Simulation summary

Within HSE06 on r2SCAN geometries, a Zn atom (bonded to 4 O; 3.02 Å from the defect) at an O vacancy holding two H (charge 0; as two H on metals; the missing O was bonded to 1 In and 3 Zn; nearest metals Zn at 1.9 Å, Zn at 2.1 Å, Zn at 2.2 Å, In at 2.3 Å and Zn at 3.0 Å) in a-In-Zn-O (cation ratio In:Zn = 1:3) (remark: such values missed their lab check; a learned potential made the glass) is found to have a ⁶⁷Zn quadrupole coupling C_Q (eQV_zz/h) of 9.7 MHz.

solid Mo(C5H5)(allyl)(CO)2 (hypothetical molecular solid isotypic with the chromium analogue, ordered approximant of a disordered crystal, P21/c, Z(primitive) = 8) was studied in rev-vdW-DF2 (remark: this method missed its lab check on differences between like compounds; this functional's sublimation energies depend on the pseudopotentials), where its E_sub (no ZPE or thermal corrections) equals 95.2 kJ/mol, its latent heat of sublimation at 298 K, estimated by subtracting 2RT from the static energy equals 90.2 kJ/mol, its E(unrelaxed isolated molecule) − E(crystal per molecule) equals 98.4 kJ/mol and its molecular relaxation energy (gas-phase minimum minus isolated molecule at its crystal geometry) equals -3.2 kJ/mol.

Co(0001) with adsorbed CH2C(O)CHCO was studied in RPBE//rev-vdW-DF2 (remark: the same calculation in rev-vdW-DF2 missed its lab check), where its formation energy relative to CH4(g), H2O(g) and H2(g) equals 7.01 eV.

Within scalar-relativistic ωB97M-V, an isolated system of one neutral neon atom and one neutral lead atom (vs. Ecm, classical scattering on the repulsive part of V(r), lowest state found) (remark: not checked against measurements) is found to have a momentum transfer cross-section σmt at a collision energy of 100 eV of 3.79 Å², a momentum transfer cross-section σmt at a collision energy of 300 eV of 2.29 Å², a momentum transfer cross-section σmt at a collision energy of 1000 eV of 1.16 Å² and a momentum transfer cross-section σmt at a collision energy of 3000 eV of 0.572 Å².

Within RPBE on rescaled rev-vdW-DF2 geometries, O in place of one Si atom in the top plane of the Si-terminated PtSi(011) surface (axes b < a < c, O relaxes off the site) (remark: the same calculation in rev-vdW-DF2 missed its lab check on pure metals; a host atom moved far off its site; metastable, as the impurity lies lower away from the site) is found to have a substitution energy of O for Si (O referenced to gas-phase H2O minus H2, Si to solid Si) of 1.40 eV and a segregation energy relative to the equivalent site 5.1 Å below the surface (negative if this site is favored) of -1.72 eV.

the aqueous cleavage of the Si-P bond of SiH2(OH)-PH2 (a cluster model of phosphorus-doped silicon) by HF (3 further explicit waters, etchant at 1 mol/L, associative path) was studied in r2SCAN-D4/SMD//B3LYP-D4 (remark: this method missed its lab check; in ωB97M-V/SMD it lies below a neighboring minimum, so is no barrier from that side), where its Gibbs free energy ΔG at 25 °C of the second transition state, in which the Si–P bond breaks and H is transferred, referenced to infinitely separated reactants equals 39.9 kJ/mol.

Within r2SCAN with semicore states, an O atom (bonded to 2 In, 1 Ga and 1 Zn at 1.87 to 2.54 Å) in a-InGaZnO (In:Ga:Zn = 2:1:1) (defect-free quenched configuration #3) (remark: such values missed their lab check; a learned potential made the glass) is found to have a NQCC C_Q for ¹⁷O of 3.39 MHz.

Within r2SCAN+rVV10, a surface Si atom (bonded to 3 Si, and to O of the adsorbate; 4.2 Å below the adsorbate-free surface's top heavy atom; one of 4 alike) beside reacted RuO4 (split into O2Ru (on Si) and 2 × O (on Si)) on Si(100)-(2×1), with one OH and one H on each dimer, and every OH on the same side of the row (coverage 0.85 per nm²) (remark: other products may be lower) is found to have a shortest Si–Si bond length of 2.27 Å, a d_max(Si–Si) of 2.36 Å and an interatomic distance of the Si-O bond (substrate to adsorbate) of 1.71 Å.